We ran EAM (force field) on the (11-20) surface of NiFe (space group R-3m) (4.9 Å film) and found that its surface energy γ is 1.89 J/m^2.

When a (001)-oriented surface of monoclinic PdNiGeSi (space group P2_1) (film 16.7 angstroms in thickness) is calculated with r2SCAN+rVV10 (remark: doubtful: it includes the strain energy of another functional's geometry), the surface energy γ is 1.18 J/m^2.

When a (100)-oriented surface of tetragonal CoGa3 (space group P4_2/mnm) (film 9.4 angstroms in thickness) is calculated with LDA (remark: doubtful: it includes the strain energy of another functional's geometry), the surface energy γ is 1.81 J/m^2.

When a (100)-oriented surface of tetragonal ordered ZnS0.4Se0.4Te0.2 (space group I-4m2) (film 4.0 angstroms in thickness) is calculated with SevenNet-l3i5+D3(BJ) (machine-learned potential), the surface energy γ is 0.49 J/m^2.

Experimentally, the (001) surface of MgO (Fm-3m) has a surface energy of 1.2 J/m² ((001) face, extrapolated to 0 K, cleavage or contact angle). We ran rigid-ion Morse (force field) on a (001)-oriented surface of B1 MgO (film 4.3 angstroms in thickness) and found that its surface energy γ is 1.10 J/m^2.

Experiment gives TiO2 (rutile, P42/mnm) a mean surface energy of 2.2 J/m² (anhydrous surface). We ran Buckingham (force field) on a (001)-oriented surface of orthorhombic TiO2 (space group Pnma) (film 18.1 angstroms in thickness) and found that its surface energy γ is 0.73 J/m^2.

When a (100)-oriented surface of tetragonal WTiO4 (space group I-4m2) (film 3.9 angstroms in thickness) is calculated with PBE, the surface energy γ is 0.70 J/m^2.

When a (100)-oriented surface of monoclinic RuNiSi2 (space group P2_1) (film 9.1 angstroms in thickness) is calculated with r2SCAN, the surface energy γ is 2.61 J/m^2.

We ran PET-OMat-S (machine-learned potential) on a (11-20)-oriented surface of trigonal ordered In0.5Ga0.25Al0.25N (space group P3m1) (film 6.7 angstroms in thickness) and found that its surface energy γ is 1.27 J/m^2.

When a (10-10)-oriented surface of hexagonal ZrN (space group P6_3/mmc) (film 8.3 angstroms in thickness) is calculated with PBE, the surface energy γ is 2.02 J/m^2.

When a (110)-oriented surface of tetragonal HfZrCN (space group P4/mmm) (film 4.6 angstroms in thickness) is calculated with PBE, the surface energy γ is 1.61 J/m^2.

When a (001)-oriented surface of tetragonal ordered Sn0.5Ge0.5O2 (space group P-42_1m) (film 18.3 angstroms in thickness) is calculated with rigid-ion Morse (force field), the surface energy γ is 2.83 J/m^2.

We ran PBEsol on a (110)-oriented surface of B2 MgAu (film 11.5 angstroms in thickness) and found that its surface energy γ is 0.96 J/m^2.

We ran PBE+D3 on the (100) surface of AgLiS (space group Cmcm) (6.8 Å film) (remark: doubtful: it includes the strain energy of another functional's geometry) and found that its surface energy γ is 0.58 J/m^2.

We ran PBEsol on a (100)-oriented surface of monoclinic ordered Hf0.5Zr0.5O2 (space group P2_1) (film 15.1 angstroms in thickness) and found that its surface energy γ is 1.71 J/m^2.

When the (11-20) surface of CuPt-ordered InAlP2 (space group R3m) (4.0 Å film) is calculated with PBE+D3(BJ) (remark: doubtful: it includes the strain energy of another functional's geometry), the surface energy γ is 0.77 J/m^2.

We ran PBE on a (100)-oriented surface of monoclinic ordered GeS0.75Se1.25 (space group C2) (film 10.2 angstroms in thickness) and found that its surface energy γ is 0.28 J/m^2.

Experiment gives the (110) surface of GaP (F-43m) a surface energy of 1.5 J/m² (single crystal, (110) face, indentation bend fracture). When a (110)-oriented surface of cubic GaP (film 15.6 angstroms in thickness) is calculated with revPBE (remark: doubtful: it includes the strain energy of another functional's geometry), the surface energy γ is 0.64 J/m^2.

We ran PBEsol on a (001)-oriented surface of monoclinic CoAl5 (space group P2/m) (film 19.4 angstroms in thickness) and found that its surface energy γ is 1.10 J/m^2.

We ran MACE-MPA-0 (machine-learned potential) on a (001)-oriented surface of orthorhombic TiCr2Si6 (space group C222) (film 12.7 angstroms in thickness) and found that its surface energy γ is 1.92 J/m^2.

When a (001)-oriented surface of monoclinic MoRuNi (space group C2/m) (film 12.0 angstroms in thickness) is calculated with r2SCAN+rVV10 (remark: doubtful: it includes the strain energy of another functional's geometry), the surface energy γ is 3.43 J/m^2.

When a (100)-oriented surface of tetragonal ordered Sn0.5Si0.5O2 (space group P-42_1m) (film 4.4 angstroms in thickness) is calculated with rigid-ion Morse (force field), the surface energy γ is 1.30 J/m^2.

We ran r2SCAN on the (110) surface of Mg2Pb (space group Fm-3m) (9.8 Å film) (remark: doubtful: it includes the strain energy of another functional's geometry) and found that its surface energy γ is 0.59 J/m^2.

We ran PET-MAD-S 1.6 (machine-learned potential) on a (11-20)-oriented surface of rhombohedral Hf2Zr2N3 (space group R3m) (film 8.1 angstroms in thickness) and found that its surface energy γ is 2.44 J/m^2.

When a (111)-oriented surface of cubic Cs2SnI6 (space group Fm-3m) (film 7.0 angstroms in thickness) is calculated with PBE, the surface energy γ is 0.04 J/m^2.

We ran r2SCAN on a (001)-oriented surface of orthorhombic TiCoSi (space group Pnma) (film 10.2 angstroms in thickness) (remark: doubtful: it includes the strain energy of another functional's geometry) and found that its surface energy γ is 2.93 J/m^2.

We ran PBEsol on the (110) surface of RuNiAl2 (space group P4/mmm) (6.3 Å film) and found that its surface energy γ is 2.19 J/m^2.

We ran EAM (force field) on a (001)-oriented surface of orthorhombic CoNiAl2 (space group Cmcm) (film 8.2 angstroms in thickness) and found that its surface energy γ is 2.54 J/m^2.

When a (11-20)-oriented surface of rhombohedral TiCrC2 (space group R-3m) (film 5.9 angstroms in thickness) is calculated with PBE (remark: doubtful: it includes the strain energy of another functional's geometry), the surface energy γ is 2.84 J/m^2.

When a (100)-oriented surface of orthorhombic TiVW2N2 (space group Imm2) (film 4.2 angstroms in thickness) is calculated with PBE, the surface energy γ is 1.82 J/m^2.

We ran PBE on a (100)-oriented surface of orthorhombic MgNi2P (space group Pnma) (film 12.8 angstroms in thickness) (remark: doubtful: it includes the strain energy of another functional's geometry) and found that its surface energy γ is 1.34 J/m^2.

In the lab, Pt (Fm-3m) shows a mean surface energy of 2.28 J/m² (solid at melting point). When a (110)-oriented surface of face-centered cubic Pt (film 4.2 angstroms in thickness) is calculated with PBE (remark: doubtful: it includes the strain energy of another functional's geometry), the surface energy γ is 1.94 J/m^2.